Calculated properties

LAK + defect scattering theory run on AlPd [P2_13, #198], O at a vacancy of Pd near Pd on Al's site (remark: not checked against measurements; another form has nearly the same energy) finished: specific residual resistivity (dilute limit) = 65.1 μΩ cm per at.%
r²SCAN run on amorphous In-Ga-Zn-O (In:Ga:Zn = 3:1:1), In atom (bonded to 5 O at 2.00 to 2.25 Å), defect-free, quenched sample 7 (remark: such values missed their lab check, which had only other elements; a learned potential made the glass) finished: ¹¹⁵In C_Q = -236 MHz, quadrupolar asymmetry parameter η_Q = 0.69
r²SCAN run on VSi2 [P6222], C migration by the interstitial mechanism, at the highest saddle for diffusion in three dimensions, C next to 2 Si and 2 V finished: energy ħω of the lower of the two C modes transverse to the diffusion path (frozen lattice) = 72 meV, ħω of C (stiffer of two modes perpendicular to the path, fixed host) = 89 meV
ωB97X-D3(BJ) run on pre-reactive complex for the silylation reaction YCl3 + Si2Cl6 → Y(SiCl3)Cl2 + SiCl4 in the gas phase, singlet finished: ΔS(298 K, 1 bar) relative to separated reactants = -173.0 J/(mol K), length of the additional Y-Cl bond between the two reactants = 2.88 angstrom, sum of Hirshfeld charges on the atoms of the first reactant = -0.35 e
HSE06 + one-dimensional multiphonon theory run on B1 MgO, Cd dopant on a Mg site, net spin 1 μB at charge +1 and 0 μB at charge 0 (remark: such values missed their lab check badly, and real capture can be far faster) finished: σ_p (direct multiphonon, 300 K, q = 0) = 4.2e-18 cm², σ_p (direct multiphonon, 150 K, q = 0) = 5e-18 cm², σ_p (direct multiphonon, 450 K, q = 0) = 4.4e-18 cm², hole capture coefficient C_p at 300 K by direct multiphonon capture, initial charge state 0 = 3.3e-11 cm³/s, activation energy of the hole capture cross section near 300 K for charge state 0 = 0.00 eV
LAK on r²SCAN geometries run on amorphous In-Ga-Zn-O (In:Ga:Zn = 5:1:6), In atom (bonded to 5 O; 2.83 Å from the defect) at an O vacancy holding one H (charge +1; as H on metal; the missing O was bonded to 3 In and 1 Zn; nearest metals Zn at 2.0 Å, In at 2.3 Å, In at 2.4 Å, In at 2.8 Å and In at 2.8 Å) (remark: such values missed their lab check, which had only other elements; a learned potential made the glass; the sign means little, as η is near 1) finished: ¹¹⁵In C_Q = -190 MHz
r²SCAN on r²SCAN+rVV10 geometries run on bare (110)-oriented tungsten surface, surface W atom (bonded to 10 W, and to C and Al of the adsorbate; 0.1 Å above the adsorbate-free surface's top heavy atom) beside the adsorbed product of the step AlHMe2 → AlMe2* + H*, coverage 0.88 per nm² (remark: the product may have lower forms) finished: Bader charge on W in the ground state = 0.08 e, W Bader charge (core-hole state, incl. hole charge) = -0.55 e
r²SCAN run on a-Ga-Zn-O (cation ratio Ga:Zn = 1:2), O atom (bonded to 1 Ga and 3 Zn; 3.10 Å from the defect) at an O vacancy holding one H (charge +1; as H on metal; the missing O was bonded to 1 Ga and 3 Zn; nearest metals Ga at 1.9 Å, Zn at 2.0 Å, Zn at 2.5 Å, Zn at 2.6 Å and Zn at 3.5 Å) (remark: not checked against measurements; a learned potential made the glass; without the cell's charged background, about 0.2 eV higher per unit of positive charge; with the core hole its sign may differ) finished: initial-state chemical shift of the O 1s binding energy from its mean in the defect-free film = 0.26 eV, O 1s binding energy shift without final-state effects, relative to the same atom in the absence of the defect = 0.00 eV
B3LYP-D4/C-PCM run on Si–N bond cleavage in Si(CH3)(OH)2-NHSiH3 (SiCN cluster model) by HF2⁻ and NH4⁺ in aqueous solution, 3 further explicit waters, etchant at 1 mol/L, its parts already together, associative path (remark: this method missed its lab check; ωB97M-V's Si-N barriers are far below those from measured etch rates) finished: ΔG at 25 °C from the lower to the upper of the two points defining the ωB97M-V barrier = 68.8 kJ mol⁻¹
r²SCAN run on amorphous In-Zn oxide (In:Zn = 1:2), metal atom (of those within 4 Å) whose 1s level changes most at an O vacancy (charge +2) (remark: such values missed their lab check, which had only other elements; a learned potential made the glass; some sites aren't minima in HSE06; some sites include a lasting rearrangement of the glass) finished: unsigned ¹¹⁵In QCC (C_Q), avg. of 9 In sites = 246 MHz, lower end of the range of ¹¹⁵In C_Q magnitudes at 9 indium sites = 147 MHz, ¹¹⁵In quadrupole coupling e²qQ/h (C_Q), largest magnitude among 9 sites occupied by In = 351 MHz, site-to-site variation in the absolute ¹¹⁵In quadrupole coupling constant C_Q (1σ, 9 indium sites) = 68 MHz
HSE06 on r²SCAN geometries run on a-In-Ga-O (cation ratio In:Ga = 1:2), Ga atom (bonded to 5 O at 1.85 to 2.11 Å) (the higher in coupling of 2 such), defect-free, quenched sample 3 (remark: such values missed their lab check; a learned potential made the glass) finished: ⁷¹Ga C_Q = 25.5 MHz
RPBE run on Ru at the coincidence interface of Rh(111) with bcc Ta(110), one solute atom per 0.75 nm², matched at 6:5 surface cells, rotated by 19.5°, Ta strained by -0.4% and -2.4% (remark: not checked against measurements; an idealized interface, with no sites tried inside the Ta) finished: minimum segregation energy over all sites, relative to a substitutional site in bulk Rh (negative if bound) = 0.06 eV
harmonic transition-state theory on optB88-vdW//rev-vdW-DF2 run on reaction Ni(Me-amd)2* → Ni(CH3NC(CH3)NCH2)(Me-amd)* + H* on Al/Ni-terminated NiAl(110) precovered with 2.4 Me-amd per nm², 1.64 nm² cell, Me-amd: N,N'-dimethylacetamidinate (remark: the same calculation in rev-vdW-DF2 missed its lab check on clean surfaces' barriers; any barrier to entering the layer is left out; may be too fast, as any rise to the separated fragments isn't counted) finished: log10(s_r) at 300 °C, with s_r the reactive sticking coefficient without blocking by the layer = -5.5
HSE06 on r²SCAN geometries run on rearranged form of amorphous HfO2 with F, recoil ejection of F from the surface, kick along the outward normal to the F atom, which has 2 F-Hf bonds to the surface and lies 1.66 Å below the highest atom, 1.19 nm² cell at 0 K (remark: not checked against measurements; a learned potential made the glass) finished: ΔE for removal of neutral F to infinity (all atoms frozen) = 7.31 eV
RPBE on r²SCAN geometries run on Nb4N3 [I4/mmm, #139], Si dopant on a Nb site, the lowest of the inequivalent sites, rich limits set by the pure elements or spontaneous vacancies, ignoring other compounds (remark: not checked against measurements) finished: heat of solution of bulk silicon at the Nb-rich limit = 2.83 eV, heat of solution of bulk silicon at the N-rich limit = 1.45 eV
HISS run on near-interface V_As plus H for Al2O3 on As-terminated GaAs(001), 0.7 Å into the GaAs from interface 1, the upper As-terminated (001) face of GaAs against Al2O3 (remark: one site in one model; includes a wider rearrangement of the stack; the defect moves or rebonds away from this site; its depth differs with its charge; not checked against measurements) finished: binding energy of H relative to a free H atom (positive if bound), charge state -1 before and after binding = 2.88 eV, binding energy relative to an isolated H atom with the Fermi level at midgap of GaAs (positive = bound) = 3.08 eV, binding energy relative to an isolated H atom with the Fermi level at the conduction band minimum of GaAs (positive = bound) = 2.88 eV
RPBE on rescaled rev-vdW-DF2 geometries run on outward diffusion of H at the Ru(10-10) surface, the most weakly bound atom of an adsorbed layer of 10.1 H atoms/nm² (7 per cell), with the others left on the surface, from its most stable site up to 2.15 Å deep to that on the surface (remark: not checked against measurements) finished: overall electronic energy barrier (w/o ZPVE) = 0.14 eV
r²SCAN+rVV10 run on α-cristobalite SiO2(101) surface with 4.9 single silanol groups per nm², band of the Si-O stretch of OH bonded to Si (mixed with the motion of the slab's own bonds; bend of OH bonded to Si; the higher in wavenumber of 2 such; 4 modes per cell) at the reacting site before the step Ga-O-H* + HfCl4 → Ga-O-HfCl3* + HCl (earlier: GaMe3 binds at O-H and loses Me as CH4, then H2O replaces the grafted group's Me with OH, releasing CH4 (twice)), 1.6 nm² cell finished: mean length of the bonds involved in the stretch = 1.622 angstrom, Cartesian harmonic force constant k coupling the two atoms along their bond = 27.6 eV/Å², relative contribution of the named vibration to the band = 59 %
LAK on r²SCAN geometries run on bulk GaP (F-43m) in which 3.12% of the phosphorus sites are occupied by silicon (impurity density 7.7×10²⁰ cm⁻³), periodic array of neutral dopants, at the undoped r2SCAN lattice, no spin-orbit coupling (remark: the same calculation in HSE06 missed its lab check) finished: calculated host band gap change from the same number of free holes alone (jellium countercharge, no dopant atoms) = 0.021 eV, optical mass m_opt with the acceptors replaced by host atoms and jellium at the same hole count = 0.489 m_0, unscreened plasma energy of the undoped host at the same hole concentration with a jellium background = 1.48 eV
r²SCAN+rVV10 run on monoclinic ZrO2 of space group P21/c doped with Y at a 3.12% cation-site fraction and Cl at a 1.56% anion-site fraction, stress-free, one quasi-random Zr31YO63Cl cell finished: average Bader charge of Y = 2.23 e, average Bader charge of Zr = 2.68 e, average Bader charge of O = -1.34 e, average Bader charge of Cl = -0.71 e
r²SCAN+rVV10 run on bilayer of α-In2Se3-type In2Te3 (fourfold side up) on α-In2Se3-type In2Te3 (fourfold side down) midway between AbBcA BcAaB and AbBcA CaBbC stacking, sites lettered from the bottom, anions in capitals (remark: not checked against measurements; a layer's own planes slip at some shifts, so it may keep its form only by symmetry) finished: ΔE relative to AbBcA BcAaB stacking = 33.98 meV per unit cell, interlayer distance between facing atomic planes = 3.388 angstrom
CCSD(T)//ωB97X-D3(BJ) run on gas-phase dissociative electron attachment e⁻ + LaH(NMe2)2 → LaH(NMe2) + NMe2⁻ (remark: not checked against measurements) finished: thermochemical reaction threshold ΔE(0 K) = 3.10 eV
r²SCAN on HSE06 geometries run on w-AlN, complex of an O dopant on a N site and a B dopant on an Al site, charge 0, spin 1/2, about Cs symmetry, nucleus: Al with 4 N at 1.87 to 1.92 Å, 3.09 Å from the atom with the most spin, mean of 2 alike (remark: the isotropic part lacks core polarization) finished: isotropic ²⁷Al HFCC = 16.3 MHz, ²⁷Al dipolar hyperfine coupling b (A_∥ = a_iso + 2b) = 1.22 MHz
rev-vdW-DF2 run on Si-terminated ZrSi2(021) with subsurface interstitial H, axes c < a < b, the most weakly bound atom of an adsorbed layer of 9.8 H atoms/nm² (6 per cell), with the others left on the surface, most stable site up to 2.58 Å deep finished: height of the hydrogen atom over the uppermost atoms of the pristine surface = -2.93 angstrom, nearest-neighbor H–Si distance = 1.80 angstrom, nearest-neighbor H–Zr distance = 1.98 angstrom, distance from H to its nearest H neighbor in the adlayer = 4.03 angstrom, q_Bader(H) = -0.55 e
r²SCAN + T-matrix run on BN [F-43m], vacancy on N's site, charge +1 (remark: not checked against measurements; the defect's scattering is probably a little low; a charged defect's resonance can depend on the cell's size; a lower structure may have been missed; this charge state may not be the stable one) finished: lowest phonon resonance frequency (sharp or broad resonance) in the scattering phase shifts = 12 THz
r²SCAN run on an extra B atom in amorphous Ta4N, relaxed from the largest voids, mean over sites (remark: this method missed its lab check; a learned potential made the glass; single hops understate the barrier to diffusion) finished: minimum migration energy for one hop = 1.75 eV, E_sol at the saddle point of the easiest hop, referenced to bulk B = 0.45 eV
DD-PBE0 on HSE06 geometries run on ZrSiO4 [I41/amd], F on O's site next to P on Si's site, charge -1, spin 1/2, about C1 symmetry, nucleus: Zr with 7 O at 2.14 to 2.33 Å and 1 F at 2.18 Å, with the most spin (remark: not checked against measurements; this charge is never the stable one) finished: ⁹¹Zr nuclear quadrupole coupling constant (NQCC) = -26.7 MHz
r²SCAN+rVV10 run on In and La co-doped wurtzite AlN (12.5% and 12.5% of cation sites, respectively), stress-free, one quasi-random Al36In6La6N48 cell, uniform polarization reversal through the layered hexagonal structure (remark: not checked against measurements) finished: switching barrier E_b = 306.0 meV per formula unit, energy difference between the reversed and initial states at fixed dopant positions = 6.3 meV per formula unit, c-axis spontaneous polarization, half the polarization change on switching = 121.0 μC/cm2
RPBE run on F transport along the Σ7 symmetric tilt grain boundary of fcc Rh (boundary plane (321), tilt axis [-111]) (remark: the same calculation in r2SCAN missed its lab check) finished: F_Rh–V_Rh pair migration barrier along [-111] = 1.32 eV, F_Rh–V_Rh pair migration barrier along [1-45] = 1.40 eV, F_i migration barrier, [-111] direction = 0.52 eV, F_i migration barrier, [1-45] direction = 1.08 eV
HISS run on Pt_Si–H complex near the SiO2/Si(001) interface (model 3), 3.4 Å into the Si from interface 1 (remark: one site in one model; not checked against measurements) finished: binding energy of H relative to a free H atom (positive if bound), charge state +1 before and after binding = 2.72 eV, binding energy of H relative to a free H atom (positive if bound), charge state -1 before and after binding = 2.71 eV, binding energy of H relative to a free H atom (positive if bound), charge state -2 before and after binding = 2.74 eV, hydrogen binding energy referenced to the free atom for a Fermi level at the silicon valence band edge (positive when bound) = 2.68 eV, E_bind (isolated H atom reference, E_F = E_V + E_g/2 of Si, > 0 if bound) = 2.35 eV, dissociation energy to release a free H atom with the Fermi level at the CBM of Si (positive if bound) = 2.71 eV
r²SCAN+rVV10 run on amorphous InGaZnO4 with 6.9 OH/nm², gain peak (mostly the bend of OH bonded to Al and In) in the infrared difference spectrum (after less before, reacting groups only, field normal to the surface, 20 cm-1 line width) of the step O-AlCl2* + H2O → O-AlCl(OH)* + HCl (earlier: AlCl3 monomer binds at O-H and loses Cl as HCl), 1.2 nm² cell (remark: such values missed their lab check in r2SCAN+rVV10; one small patch, and a learned potential made the glass; noisy force constants; the product may have lower forms) finished: harm. freq. = 1140 cm^-1
RPBE ΔSCF on r²SCAN+rVV10 geometries run on bare Co(0001), surface Co atom (bonded to 9 Co, and to S of the adsorbate; 0.1 Å above the adsorbate-free surface's top heavy atom) beside intact adsorbed thiophene, coverage 1.19 per nm² (remark: its lab check passed, but had no case like this; at best metastable, as a reacted form is lower; about the mean of a spin-split line) finished: Co 2p3/2 CLS relative to the substrate component = -0.10 eV